{"compound": "amorphous Ge17Ag5Se50S28", "method": "r²SCAN+rVV10", "remark": "a learned potential made the glass", "harmonic specific heat at 500 K [J/(g K)]": 0.366, "harmonic specific heat at 600 K [J/(g K)]": 0.369}
{"compound": "Ti₂₄.₁Al₆.₈Nb₃.₁O₆₆ glass", "method": "r²SCAN+rVV10", "remark": "a learned potential made the glass; this method failed its lab check; its conductivities tend to be low", "κ_AF at 100 K [W/mK]": 0.522, "κ_AF at 150 K [W/mK]": 0.783, "κ_AF at 200 K [W/mK]": 0.977, "κ_AF at 250 K [W/mK]": 1.12, "κ_AF at 400 K [W/mK]": 1.35, "κ_AF at 500 K [W/mK]": 1.42}